{"compound": "β-Si3N4", "space_group": "P63/m", "system": "B on Si's site next to interstitial H, net spin 0 μB at charge 0 and 1 μB at charge -1, in a metastable form at charge 0", "method": "hybrid DFT (HSE06)", "remark": "one charge is never the lowest (negative U)", "mass-weighted displacement ΔQ between the charge states (0/-1) [amu^½ Å]": 1.87, "largest displacement of an atom between the charge states (0/-1) [Å]": 1.14}